DFT results

formula, symmetry, system, method, remark, result
a-SiO2 (1 OH : 6 Si) with a single Ag interstitial, -, "q = +1, mean over supercells", RPA on r2SCAN's orbitals, not checked against measurements; the glass is a bond-switching model; from 1 of 3 cells, "correction to the r2SCAN migration barrier, 10 Å from the minimum-energy site -0.06 eV"
cubic OsAl, #221, "freestanding 0.57-nm-diameter nanowire oriented along the [111] direction, modeled as a periodic Al5Os5 cell of 10 atoms", RPBE on rescaled r2SCAN geometries, this method missed its lab check on elements' work functions; partly reconstructed from the ideal cut, work function Φ 4.44 eV
α-cristobalite SiO2(101) surface with a single-silanol density of 4.9 nm⁻², -, "reaction O-WF5* + N2H4 → O-WF4(NHNH2)* + HF (co-reactant's ligand exchange; following O-H* + WF6 → O-WF5* + HF; the grafted W is bonded to one O of the surface), periodic surface cell, 1.63 nm²", r2SCAN+rVV10, -, lower bound on the imaginary mode frequency at the first-order saddle point 566 cm^-1
adsorbate-free monoclinic ZrO2(-111), -, "band of the symmetric N-C stretch of CH3 bonded to N (one mode per cell) at the reacting site after the step SiMe3(NMe2) → SiMe3* + NMe2*, supercell cross-section 1.3 nm²", rev-vdW-DF2, such values missed their lab check in r2SCAN+rVV10; the product may have lower forms, vibrational frequency in the harmonic approximation 859 cm^-1
ordinary Si-Si bond with 2 additional fluorine atoms close to the interface between SiO2 and Si0.75Ge0.25(001) coherently strained to Si, -, "Si0.75Ge0.25 side of interface 1, d = 1.6 Å", HISS, one site in one model; its depth differs with its charge; not checked against measurements, "reaction energy ΔE of passivation by atom exchange with F2 molecules, for a Fermi level in the middle of the Si0.75Ge0.25 band gap (ΔE < 0 if exothermic) -8.18 eV; passivation reaction energy (negative if exothermic) from 2 HF, releasing H2 (Fermi level at mid-gap of Si0.75Ge0.25) -2.09 eV"
vapor-phase conversion of SiHCl2CH2CH3 and Zn(C2H5)2 into SiHCl(CH2CH3)2 and Zn(C2H5)Cl by exchange of ligands, -, -, PW6B95-D3(BJ)//ωB97X-D3(BJ), not checked against measurements, Δ_rH(298 K) -75.0 kJ/mol
amorphous oxide of In and Zn in the atomic ratio 5:1, -, "O atom (bonded to 3 In and 1 Zn; 3.01 Å from the defect) at an O vacancy holding one H (charge -1; as H on metal; the missing O was bonded to 4 In; nearest metals In at 1.7 Å, In at 2.4 Å, In at 2.4 Å, In at 2.8 Å and Zn at 3.4 Å)", r²SCAN, "such values missed their lab check; a learned potential made the glass; metals trap two of the electrons, and in HSE06 such forms are almost never as stable as charge +1", ¹⁷O quadrupole coupling constant (C_Q) 2.53 MHz; η (EFG) 0.27
amorphous In-Zn oxide (In:Zn = 1:1), -, "O atom (neighbours Zn at 1.98 Å (which has 4 O), Zn at 2.00 Å (4 O), In at 2.10 Å (4 O), In at 2.39 Å (6 O)), defect-free, quenched sample 6", LAK ΔSCF on r2SCAN geometries, not checked against measurements; a learned potential made the glass, core-electron binding energy shift ΔCEBE of O 1s from the O mean in the defect-free film 0.42 eV
bare Cu(111), -, "Si atom (bonded to 2 H and 2 N, and to 2 Cu of the surface) of intact adsorbed SiH2(NEt2)2, coverage 0.67 per nm²", r2SCAN ΔSCF on r2SCAN+rVV10 geometries, not checked against measurements, "core-level Si 2p3/2 binding-energy shift (relative to Si bonded to 2 H and 2 N in gaseous SiH2(NEt2)2, after adding the adsorbate-free surface's work function) -0.53 eV; initial-state part of the Si 2p3/2 shift (relative to Si bonded to 2 H and 2 N in gaseous SiH2(NEt2)2, after adding the adsorbate-free surface's work function) 2.24 eV; final-state (screening) part of the Si 2p3/2 shift (relative to Si bonded to 2 H and 2 N in gaseous SiH2(NEt2)2, after adding the adsorbate-free surface's work function) -2.77 eV"
NH3 adsorbed on Ru(10-15) in the presence of 1.8 preadsorbed ethylbenzene molecules per nm², -, "1.69 nm² cell, PhEt: ethylbenzene", RPBE//rev-vdW-DF2, the same calculation in rev-vdW-DF2 missed its lab check on clean surfaces, binding energy to the surface (negative if bound) -0.49 eV
gaseous CoH(cod), -, "name: (1,5-cyclooctadiene)hydridocobalt", ωB97M-V//ωB97X-D3(BJ), not checked against measurements; spin-contaminated, vertical electron detachment energy of the anion 0.72 eV
perovskite SrTiO3 with 6 Sr replaced by Ca and 6 Ti by Zr in a supercell of 8 formula units, -, "quasi-random site occupation (one cell), zero-stress geometry", PBEsol, not checked against measurements; the perovskite cell's tilts and polarity may come from its cation order, ΔE_f w.r.t. 0.25 SrTiO3 + 0.75 CaZrO3 (both perovskite) 97.6 meV per formula unit